Within r2SCAN+rVV10, LaNbF7 (space group C2/m) is found to have a net moment of 0.00 μB per atom.
Within r²SCAN, AgPdNbO4 (space group Cc) is found to have a net moment of 0.00 μB per atom.
Within r²SCAN, Sr2RuO5 (space group P4/nmm) is found to have a net moment of 0.00 μB per atom.
Within r²SCAN, CaNiSnN2 (space group P2_1/m) is found to have a net moment of 0.00 μB per atom.
Within r2SCAN+rVV10, Ga3Te2 (space group P-3m1) is found to have a net moment of 0.00 μB per atom.
Mn(NO3)2 (space group Pa-3) was studied in r2SCAN+U, where its net moment equals 0.00 μB per atom.
Within HSEsol, BaS2 (space group I4/mcm) is found to have a net moment of 0.00 μB per atom.
Within r2SCAN+rVV10, InMoO4(O2) (space group P2_1/c) is found to have a net moment of 0.00 μB per atom.
Ni4Pd11In (space group I4/mmm) was studied in r²SCAN, where its net moment equals 0.39 μB per atom.
Within PBEsol, RuO2 (space group P4_2/mnm) is found to have a net moment of 0.00 μB per atom.
TiSbO2 (space group Pmc21) was studied in r2SCAN+U+rVV10, where its net moment equals 0.00 μB per atom.
Cd2TeS (space group I-42d) was studied in r2SCAN+rVV10, where its net moment equals 0.00 μB per atom.
ScZr3Cr8Al6C6 (space group Cm) was studied in r²SCAN, where its net moment equals 0.00 μB per atom.
Sn2MoO7 (space group P1) was studied in r2SCAN+rVV10, where its net moment equals 0.00 μB per atom.
Within r²SCAN, CoPd7Si4 (space group P-6) (remark: the magnetic order is undecided) is found to have a net moment of 0.00 μB per atom.
Sn3Bi2 (space group P-3m1) was studied in r2SCAN+rVV10, where its net moment equals 0.00 μB per atom.
Within r2SCAN+rVV10, Zn2SnSiN4 (space group P2_1/c) is found to have a net moment of 0.00 μB per atom.
NiSbP (space group Cc) was studied in r²SCAN, where its net moment equals 0.00 μB per atom.
Within r2SCAN+rVV10, Bi4As2S3 (space group P4/mmm) is found to have a net moment of 0.00 μB per atom.
Within r²SCAN, Ag2CdGeS4 (space group Pmn21) is found to have a net moment of 0.00 μB per atom.
Sc5MgSi (space group P4/mmm) was studied in r²SCAN (remark: the magnetic order is undecided), where its net moment equals 0.06 μB per atom.
Within r2SCAN+U, GaTiO3 (space group Pbca) is found to have a net moment of 0.00 μB per atom.
Ge2TaSe4 (space group P-3m1) was studied in r2SCAN+rVV10 (remark: the magnetic order is undecided), where its net moment equals 0.11 μB per atom.
Within r²SCAN, SrCaPd2O5 (space group P2_12_12) is found to have a net moment of 0.00 μB per atom.